DFT-r2SCAN predicts that the (11-20) facet of ordered Ba0.75Sr0.25 in No. 187 (6.4 Å thick layer) has a density of states within about 0.2 eV of the Fermi level of 1.713 states/eV per atom. optPBE-vdW gives the (100) facet of Ca3Pt2Au in No. 65 (9.8 Å thick layer) a density of states within about 0.2 eV of the Fermi level of 0.320 states/eV per atom. DFT-PBEsol gives Sc3O in No. 182 a density of states within about 0.2 eV of the Fermi level of 1.413 states/eV per atom, a shear modulus (Hill average) of 52.30 GPa, a Young's modulus (Hill average) of 131.5 GPa, an elastic constant C11 of 157.2 GPa, an elastic constant C12 of 62.36 GPa and an elastic constant C13 of 50.48 GPa. DFT-r2SCAN predicts that the (100) facet of Sc5AsTe5 in No. 12 (18.1 Å thick layer) has a density of states within about 0.2 eV of the Fermi level of 0.527 states/eV per atom.